First-principles data

According to r²SCAN, Pd$_8$AuGa$_2$ in C2/m, no. 12 has a ρλ figure of merit along the worst transport axis of 15.4 ×10⁻¹⁶ Ω m².
At the r²SCAN level, La$_8$Pt$_5$Au in I$\bar{4}$, no. 82 shows a ρλ figure of merit along the worst transport axis of 37.6 ×10⁻¹⁶ Ω m².
According to r²SCAN, CaMn$_3$P$_2$ in C2/m, no. 12 has a ρλ figure of merit along the worst transport axis of 836 ×10⁻¹⁶ Ω m².
According to r²SCAN, Ca$_2$Pd$_3$Sn$_2$ in R3m, no. 160 has a ρλ figure of merit along the worst transport axis of 16.0 ×10⁻¹⁶ Ω m².